* Pb2ZrTiO6 (P4mm): DFT-PBEsol lattice parameter a 3.994 angstrom, c 8.413 angstrom, mass density 8.036 g/cm3, mean NN distance 2.066 angstrom
* 3C-elemental silver, uniaxial strain ε = -1.5% along [110]: SCC-DFTB (tight binding) DOS near E_F (about ±0.2 eV) 0.337 states/eV per atom, average band velocity magnitude at E_F 11.66 10⁵ m/s, E_strained − E_unstrained -0.282 meV per atom, σ (uniaxial, tension positive) -0.386 GPa
* SnC (tin carbide) (P6_3mc): RPBE cell volume per atom 16.8 Å³/atom
* In3AlN4 (Pm), +2% uniaxial strain along [100], other dimensions held: DFT (r2SCAN) harmonic mean of the directional hole effective masses 0.244 mₑ, E_strained − E_unstrained 4.560 meV per atom, σ (uniaxial, tension positive) 5.397 GPa
* zincblende hafnium monocarbide (F-43m): DFT (r2SCAN) (remark: doubtful: it includes the strain energy of another functional's geometry) energy relative to the P63mc phase 94.68 meV per atom
* GeSi7C8 (P3m1): HSE06@PBE computed E_g (direct) 4.296 eV
* Ca3SiS (Imma): DFT (r2SCAN) computed band gap E_g 0.88 eV
* ordered NdAl0.5Ga0.5O3 (R-3), at p = 15 GPa: DFT-PBE magnetic moment 0.60 μB/atom
* ZrSSe, nanosheet: DFT-PBE electron affinity 5.11 eV
* NiMnO2 (Fd-3m): PW91 (remark: not the ground state; doubtful) DOS near E_F (about ±0.4 eV) 0.820 states/eV per atom, spin polarisation of the electronic states near the Fermi level -16.27 %
* AlB2P2Sb (P3m1), at p = 10 GPa: PET-OMat-S+D3(BJ) (machine-learned potential) lowest ω_opt(Γ) (< 0 if imaginary) 97.70 1/cm
* Al2ScIn3N6 (Cm): DFT-PBEsol computed E_g (direct) 1.146 eV